Computed values

When amorphous Hf50Ti25Te25 oxide is calculated with r2SCAN meta-GGA (remark: a learned potential made the glass), the ε_s is 21.1.
We ran r2SCAN meta-GGA on amorphous Ge27Sb21S39Se13 (remark: a learned potential made the glass) and found that its ε_s is 15.8.
When amorphous Zn62Ga22Hf16 oxide is calculated with r2SCAN meta-GGA (remark: a learned potential made the glass), the ε_s is 13.7.
When 30.8B₂O₃–23.1Na₂O–46.2SiO₂ glass (mol%) is calculated with r2SCAN meta-GGA (remark: a learned potential made the glass), the ε_s is 5.05.
When La₀.₅₂Al₀.₄₈O₀.₉₃N₀.₃₈ glass is calculated with r2SCAN meta-GGA (remark: a learned potential made the glass), the ε_s is 19.7.
We ran r2SCAN meta-GGA on 59.9ZrO₂–24.6HfO₂–7La₂O₃–8.6SiO₂ glass (mol%) (remark: a learned potential made the glass) and found that its ε_s is 22.4.
We ran r2SCAN meta-GGA on 93HfO₂–7BaO glass (mol%) (remark: a learned potential made the glass) and found that its ε_s is 18.8.
When amorphous Hf57La43 oxide is calculated with r2SCAN meta-GGA (remark: a learned potential made the glass), the ε_s is 23.6.
When Zr₀.₈₆Hf₀.₁₄O₁.₄₇₉N₀.₃₄₇ glass is calculated with r2SCAN meta-GGA (remark: a learned potential made the glass), the ε_s is 24.8.
We ran r2SCAN meta-GGA on 50HfO₂–31ZrO₂–19SiO₂ glass (mol%) (remark: a learned potential made the glass) and found that its ε_s is 17.3.
When Si₀.₈Al₀.₂O₀.₇₉₇N₀.₇₃₅ glass is calculated with r2SCAN meta-GGA (remark: a learned potential made the glass), the ε_s is 6.92.
We ran r2SCAN meta-GGA on amorphous Si48N47H5 at 2.860 g/cm³ (remark: a learned potential made the glass) and found that its ε_s is 9.88.
We ran r2SCAN meta-GGA on 51.5Nb₂O₅–48.5TiO₂ glass (mol%) (remark: a learned potential made the glass) and found that its ε_s is 26.1.
When Sb₁₉Si₁₄Ag₅Se₆₂ glass is calculated with r2SCAN meta-GGA (remark: a learned potential made the glass), the ε_s is 14.5.
We ran r2SCAN meta-GGA on La₀.₈₈Al₀.₁₂O₀.₈₇₉N₀.₄₁₄ glass (remark: a learned potential made the glass) and found that its ε_s is 27.2.
When 69.1SiO₂–24.5BaO–6.4Na₂O glass (mol%) is calculated with r2SCAN meta-GGA (remark: a learned potential made the glass), the ε_s is 7.41.